Computed values

| Crystal | System | Functional | Remark | G_rel of the reactant complex (RC) at 25 °C, with the infinitely separated reactants set to zero [kJ mol⁻¹] | Free energy of the Si–F bond-forming transition state TS1 relative to the isolated reactants at 25 °C [kJ mol⁻¹] | Free-energy difference at 25 °C (first intermediate, an adduct, minus separated reactants) [kJ mol⁻¹] | Relative Gibbs energy of TS2 (2 H transfers, 25 °C, separated reactants = 0) [kJ mol⁻¹] | Second-intermediate free energy referenced to the free reactants (adduct, 25 °C) [kJ mol⁻¹] | Relative Gibbs energy of TS3 at 25 °C (Si-O bond formation and H transfer, separated reactants = 0) [kJ mol⁻¹] |
|---|---|---|---|---|---|---|---|---|---|
| Si–O bond cleavage in SiF3-OGa(OH)2(H2O) (gallium silicate cluster model) by HF with H3O⁺ in aqueous solution | 3 more waters included explicitly, 1 mol dm⁻³ etchant with its components already associated, proceeds associatively | LC-ωPBE-D3(BJ)/SMD//B3LYP-D4 | this method missed its lab check; includes the metal's uptake of water; the metal may hold too few waters; forms with a further bridge, which can be much lower, were left out | -42.3 | -21.4 | -43.1 | -19.9 | -30.3 | -16.4 |